Sr4Fe2WMoO12 (P-1)
functional: r2SCAN+U
hole effective mass at 15° from the normal to the ac plane: 0.87 m_0
hole effective mass at 12 degrees from the crystallographic a direction: 2.2 m_0

RaNp(PO4)2 (#15)
functional: r2SCAN
computed bandgap: 1.7 eV

CaPbTi2O6 (#38)
functional: r2SCAN
energy spacing of the two uppermost valence bands: 0.69 eV

YbGa2Se4 (#66)
functional: r2SCAN+rVV10
ε″ (interband, 0.5 eV): 6.2
ε″ (interband, 0.75 eV): 3.8
ε″ (interband, 1 eV): 2.1
ε″ (interband, 1.25 eV): 1.6
ε″ (interband, 1.5 eV): 1.1
ε″ (interband, 2 eV): 0.93